Computed values

adsorbate-free Ru (0001) facet, C atom (bonded to 3 H and C) of intact adsorbed butanal, adsorption density 0.99 nm⁻² | PBEsol ΔSCF on r2SCAN+rVV10 geometries (remark: not checked against measurements; the hole is probably overscreened in this small cell; a charge-transfer final state, so the main line may lie higher) | core-level C 1s binding-energy shift (relative to C bonded to 3 H and C in gaseous butanal, after adding the adsorbate-free surface's work function): -0.82 eV
wurtzite AlN with Y on 8.33% of the cation sites, (0001) film at +2% biaxial strain, one quasi-random Al44Y4N48 cell | r²SCAN (remark: not checked against measurements) | static permittivity perpendicular to c (at fixed strain): 8.86 | static permittivity along c (at fixed strain): 10.79
the gas-phase dissociation Se(NH2)(NEtMe) → Se(NEtMe) + NH2 | B2GP-PLYP-D3(BJ)//ωB97X-D3(BJ) (remark: not checked against measurements) | bond dissociation energy at 0 K: 2.11 eV
corundum-type Ga2O3, arsenic-for-gallium substitution (As_Ga), neutral charge state | r²SCAN | displacement of As from the lattice site: 0.03 Å
ferroelectric Pca2_1 Hf0.5Zr0.5O2(001) film sandwiched between W(110) electrodes under short-circuit conditions, abrupt-interface single-domain slab with 8 cation planes, ordered cation arrangement, film lattice imposed in plane on bcc W, zero of polarization at cubic fluorite, 1/2 H inserted at the top interface per topmost cation, P toward the top electrode | PBEsol with a finer k-mesh on r2SCAN+rVV10 geometries (remark: the same calculation in HSE06 missed its lab check) | electron barrier (interface that the polarization points away from): 1.38 eV | electron barrier (interface that the polarization points toward): 1.50 eV | hole barrier (interface that the polarization points away from): 2.67 eV | hole barrier (interface that the polarization points toward): 2.55 eV
amorphous mixed oxide of indium, gallium and zinc in the atomic proportions 5:1:3, Zn atom (bonded to 4 O; 3.49 Å from the defect) at an O vacancy holding one H (charge -1; as H on metal; the missing O was bonded to 2 In, 1 Ga and 1 Zn; nearest metals In at 1.8 Å, In at 1.9 Å, In at 2.7 Å, In at 3.3 Å and Ga at 3.6 Å) | HSE06 on r2SCAN geometries (remark: such values missed their lab check; a learned potential made the glass; it may ionize in a larger cell; metals trap two of the electrons, and in HSE06 such forms are almost never as stable as charge +1) | quadrupole coupling C_Q of ⁶⁷Zn: 16.4 MHz
the gas-phase dissociative ionization e⁻ + InCl3(NCMe) → InCl2(NCMe) + Cl⁺ + 2 e⁻, NCMe: acetonitrile | PBE0-D3(BJ)//ωB97X-D3(BJ) (remark: not checked against measurements) | thermochemical threshold energy at 0 K: 16.88 eV
PtF4 adsorbed on Si-terminated PtSi(011) (axes b < a < c) | rev-vdW-DF2 | zero-point energy change on adsorption: 0.01 eV | net Bader charge on the adsorbate: -1.62 e | work function change on adsorption (one adsorbate per 1.58 nm²): 0.35 eV | highest harmonic wavenumber of the adsorbate: 587 cm-1
amorphous HfO2/amorphous SiO2 heterostructure, O atom (bonded to 1 Si at 1.62 Å and 2 Hf at 2.13 to 2.32 Å; 2.4 Å from the defect's centre; 1.0 Å into the amorphous HfO2 from the interface) at an O vacancy (charge 0; 2.7 Å into the amorphous HfO2 from the interface) in a stack | PBEsol ΔSCF on HSE06 geometries (remark: atoms' shifts narrowly missed their lab check; one small model of the interface) | core-level O 1s binding-energy shift (relative to the same atom without the defect): -0.04 eV | initial-state part of the O 1s shift (relative to the same atom without the defect): 0.11 eV | final-state (screening) part of the O 1s shift (relative to the same atom without the defect): -0.15 eV
Al(C2H5)3(ads) → Al(C2H5)2(ads) + C2H5(ads) on NiAl(110) (Al/Ni termination, Al precoverage 12.8 nm⁻²), surface cell area 0.94 nm² | rev-vdW-DF2 (remark: this method missed its lab check on clean surfaces' barriers; no saddle, as the path falls straight to the products) | energy of the proposed path's top relative to the gas-phase reactant: -1.32 eV
one Pb atom on free-standing graphene with a single C vacancy whose 3 rim atoms are replaced by N, where it lands | r2SCAN+rVV10 | Bader charge of Pb: 1.21 e | Hirshfeld moment of Pb: 0.00 μB | net spin moment: 0 μB | shortest Pb-N distance: 2.23 Å
hydroxylated (001) surface of anatase TiO2 with 4.7 terminal OH groups per nm², N atom (in C8H25HfN4; bonded to H, 2 C and Hf) of reacted Hf(NMe2)4 (turned into C8H25HfN4 (with H from the slab, on O and Ti)), adsorption density 0.78 nm⁻² | r2SCAN+rVV10 (remark: the real surface's full reconstruction is left out; other products may be lower) | bond length N-H: 1.02 Å | shortest bond length N-C: 1.47 Å | longest bond length N-C: 1.48 Å | bond length N-Hf: 2.50 Å | height above the adsorbate-free surface's top heavy atom: 1.9 Å
gas-phase dissociative ionization e⁻ + Ti(NMe2)2(OH) → Ti(NMe2)(OH) + NMe2⁺ + 2 e⁻ | PBE0-D3(BJ)//ωB97X-D3(BJ) (remark: not checked against measurements; a ground state's spin is unsure; the ion is taken intact, though it has a lower isomer) | thermochemical threshold energy at 0 K: 12.13 eV
GaN, interstitial nickel (Ni_i), charge +1, spin 1/2, about Cs symmetry, nucleus: Ni with 3 N at 1.92 to 1.98 Å and 6 Ga at 2.31 to 2.46 Å, part of the defect and with the most spin | r2SCAN on HSE06 geometries (remark: not checked against measurements) | quadrupole coupling eQVzz/h of ⁶¹Ni: -51.7 MHz
*Co(CH2CCH2) → *Co + *CH2CCH2 on Co(0001) | rev-vdW-DF2 (remark: the program warned about an electronic state) | Co-C distance in the transition state (breaking bond): 2.80 Å | magnitude of the transition state's imaginary frequency (rigid slab): 47 cm-1 | net Bader charge on the adsorbate in the transition state: -0.53 e | zero-point correction to the forward barrier: 0.00 eV
bromine-doped SnO2 (space group P42/mnm) with 3.12% of the oxygen substituted (1.7×10²¹ dopant atoms/cm³), periodic array of neutral dopants, at the undoped r2SCAN lattice, site symmetry m | r²SCAN (remark: not checked against measurements; another form is close in energy, and other methods may prefer it) | lattice strain along c if the cell were freed: 0.940 % | lattice strain perpendicular to c if the cell were freed: 1.429 % | linear lattice strain per dopant density: 7.34 Å³ | computed change in the band gap from the dopants' lattice strain alone: -0.427 eV
a-Si3N4 surface bearing 4.3 NH2 groups and 4.3 NH groups per nm², bis(ethylcyclopentadienyl)ruthenium adsorbed on a full inhibitor layer of benzoic acid (bound by PhCOOH + NH2* → C7H5O2* + NH3; 4.3 per nm²), less one molecule per cell,, 10 Pa gas pressure, 1.16 nm² cell | transition-state theory on ωB97M-V//r2SCAN+rVV10 (remark: not checked against measurements; one patch of a glass that a learned potential made; the slab has a lower form; with estimated vibrations) | log10 of the equilibrium fractional coverage by the intact molecule, ignoring reactions (250 °C): -5.5
surface reaction H2O* + F* ⟶ HF* + OH* on the Mo(111) slab | harmonic transition-state theory on optB88-vdW//rev-vdW-DF2 (remark: the same calculation in rev-vdW-DF2 missed its lab check on barriers; a lower minimum lies just before the saddle) | log10 of the forward rate constant in s⁻¹ (200 °C, per site at unit coverages): 6.3 | log10 of the forward rate constant in s⁻¹ (300 °C, per site at unit coverages): 7.3 | log10 of the forward rate constant in s⁻¹ (400 °C, per site at unit coverages): 8.0
adsorbed SiHCl2 on Ni/Si-terminated NiSi(111) | RPBE//rev-vdW-DF2 (remark: the same calculation in rev-vdW-DF2 missed its lab check) | formation energy (against HCl(g), SiH4(g) and H2(g)): -1.89 eV
Ru_3 on Si(111):CH3, one CH3 per outermost Si atom, minimum-energy configuration found, non-reacted with the surface | GGA-PBEsol (remark: the same calculation in r2SCAN+rVV10 missed its lab check; rests on an intact structure that is metastable against reacting with the surface) | energy per atom relative to the bulk metal: 4.49 eV | binding energy per atom against free atoms (positive if bound): 3.28 eV
direct dissociation of CO* to adsorbed C and adsorbed O over Rh(111) | r2SCAN+rVV10//rev-vdW-DF2 (remark: not checked against measurements; the slab's lower magnetic state isn't used) | reaction energy (each species adsorbed separately): 0.79 eV
gaseous Mo(vinyl)F5, name: pentafluoro(vinyl)molybdenum | PBE0-D3(BJ)//ωB97X-D3(BJ) (remark: not checked against measurements) | vertical ionization energy: 11.11 eV | adiabatic ionization energy (the cation is rearranged): 8.33 eV | vertical electron affinity: 3.01 eV | adiabatic electron affinity: 3.59 eV | anion vertical detachment energy: 4.01 eV
self-trapped holes (a peroxide at charge +2) in amorphous In-Ga oxide (In:Ga = 1:1), on atoms within a few Å of an O site at the top of the valence band, originally bonded to In at 2.00 Å, In at 2.04 Å | HISS (remark: a learned potential made the glass; not checked against measurements, and a related check on crystals missed; a single hole may be bound too weakly; one site in one model) | transition level below conduction band (+1/0): 2.21 eV | transition level above valence band (+1/0): 1.29 eV
atomic H adsorbate on the Ir(111) slab, H adlayer at 15.5 at./nm² (9 at./cell), energetically preferred site of the most weakly held atom, rest of the layer still on the surface | rev-vdW-DF2 | height of H above the clean surface's top atoms: 1.62 Å | distance from H to the nearest Ir: 1.60 Å | distance from H to the nearest other H of the layer: 2.42 Å | Bader charge of H: -0.03 e